DFT results

## YZr2In (P4/mmm, no. 123)
r²SCAN results
E_form: -0.22 eV per atom

## MnTi3Sn2(PO4)6 (R3)
r²SCAN+U results
Pugh ratio (K/G): 1.22
speed of longitudinal sound waves: 5.46 km s⁻¹
speed of sound (transverse waves): 3.41 km s⁻¹
average speed of sound: 3.76 km s⁻¹
θ_D: 474 K
theoretical minimum κ_L: 1.2 W/m-K

## Cs2Mn(SeO4)2·6H2O Tutton's salt
r²SCAN+U results
number of 4p electrons per selenium atom in filled states: 1.4
band center ε_4p − E_VBM of occupied Se states: -6.33 eV
number of 2p electrons per oxygen atom in filled states: 5.0
band center ε_2p − E_VBM of occupied O states: -4.03 eV

## Y6PTe3Se2 (C2/m, no. 12)
r²SCAN+rVV10 results
E_form: -1.84 eV per atom

## CuInGaO4 (R3m, no. 160)
r²SCAN+U results
formation energy relative to the convex hull: 68 meV per atom
density: 6.41 g/cm³

## Pd4Sb (P-1)
r²SCAN results
number of 4d electrons per palladium atom in filled states: 9.4
band center ε_4d − E_F of occupied Pd states: -2.77 eV
number of 5s electrons per antimony atom in filled states: 1.5
band center ε_5s − E_F of occupied Sb states: -10.48 eV
number of 5p electrons per antimony atom in filled states: 3.1
band center ε_5p − E_F of occupied Sb states: -4.73 eV

## Ag2RuO4 (Pnma, no. 62)
r²SCAN results
energy separation to the next valence band of the same spin: 0.05 eV

## RbNaHfF6 (P-31c, no. 163)
r²SCAN results
calculated lowest direct bandgap including spin-orbit interaction: 7.95 eV

## LiAgCl4 (C2/c, no. 15)
r²SCAN+rVV10 results
m_e* along [10−1]: 0.95 m0
m_e* along [101]: 1.1 m0
electron effective mass along b: 4.2 m0

## Pd9In2Sb (P4/mmm, no. 123)
r²SCAN results
shear modulus G: 46.9 GPa
modulus of elasticity: 128 GPa
Poisson's ratio ν: 0.37
density: 11.3 g/cm³
modulus of hydrostatic compression: 162 GPa
universal elastic anisotropy (A_U): 1.3

## AuNbF10 (P-1, no. 2)
r²SCAN+rVV10 results
Pugh ratio (K/G): 1.98
speed of longitudinal sound waves: 2.28 km s⁻¹
speed of sound (transverse waves): 1.25 km s⁻¹
average speed of sound: 1.39 km s⁻¹
θ_D: 171 K
theoretical minimum κ_L: 0.45 W/m-K

## Ca3In2Ge3O12 garnet
r²SCAN results
stiffness matrix element C11: 224 GPa
stiffness matrix element C12: 82.9 GPa
stiffness matrix element C44: 57.3 GPa

## SmYGeI2 (P3m1, no. 156)
r²SCAN+rVV10 shifted to the HSE06 gap results
RI at 589 nm (polarization ⊥ c): 1.98
refractive index n_c at 589 nm: 3.35

## MgCrF6 (R-3)
r²SCAN+U results
electron effective mass in the ab plane: 8.3 m0
conduction-band effective mass along c: 9.1 m0

## Ca2As3 (P2/c, no. 13)
r²SCAN results
Pugh ratio (K/G): 1.57
speed of longitudinal sound waves: 4.48 km s⁻¹
speed of sound (transverse waves): 2.63 km s⁻¹
average speed of sound: 2.92 km s⁻¹
θ_D: 301 K
theoretical minimum κ_L: 0.65 W/m-K

## BaRhIr2Ga4 (R-3m, no. 166)
r²SCAN results
Rh–Ga nearest-neighbor distance: 2.54 Å
Ir–Ga nearest-neighbor distance: 2.57 Å
Ba–Ga nearest-neighbor distance: 3.34 Å